Simulation summary

## rhombohedral LaAgO₂ [#166]
DFT (PBEsol) results
calculated energy band gap: 3.0 eV

## orthorhombic Zr₂TiVSi₄ [#25]
MACE-MPA-0 (machine-learned potential) results
E_form: -0.5 eV/atom

## trigonal InGa₂Al₃As₆ [#157]
DFT (PBE) results
mass per unit volume: 4.431 g/cm^3
mean nearest-neighbour distance: 2.498 Å
lattice parameter a: 7.099 Å
c lattice constant: 6.738 Å
average distance from the As site to its 4 nearest neighbors: 2.517 Å

## CsGaOS [Pmm2], on the lattice of CsInOS
PW91 results
remark: doubtful
D(E) averaged from about 0.2 eV below to about 0.2 eV above E_F: 0.081 states/eV per atom

## rhombohedral GeSb₂Se₄ [#160]
PET-OMAD-S (machine-learned potential) results
remark: doubtful: it includes the strain energy of another functional's geometry
relative energy E_rel (reference: I4̄m2 structure): -76.34 meV atom⁻¹

## tetragonal WAs [#109], in the TaAs lattice
PET-OMAD-S (machine-learned potential) results
bulk modulus B: 154 GPa

## trigonal PtSnSSe₃ [#156]
PBE+D3(BJ) results
mass per unit volume: 7.366 g/cm^3
mean nearest-neighbour distance: 2.587 Å
lattice parameter a: 3.751 Å
c lattice constant: 10.78 Å
average distance from the Pt site to its 6 nearest neighbors: 2.480 Å

## rhombohedral NaBiSe₂ [#166], in the AgBiSe₂ lattice
HSE06@PBE results
calculated energy band gap: 1.5 eV